α-Li2O by r2SCAN meta-GGA → bulk modulus K 87 GPa [experiment: bulk modulus = 89 GPa (room temperature or extrapolated to static limit)]
Th5SiSb3 (space group P63/mcm) by PBEsol, Reuss's bound at 300 K → bulk modulus in the Reuss approximation at 300 K calculated with the PBEsol functional 89.6 GPa